First-principles data

trigonal ordered Cd0.5Hg0.5Te (P3m1, no. 156) | HSE03 | calculated E_gap 0.41 eV
orthorhombic CaIrGaSn(110) slab (Cmc21, no. 36), 11.8 Å film | r²SCAN+SOC (remark: doubtful: it includes the strain energy of another functional's geometry) | specific surface energy 1.20 J m⁻²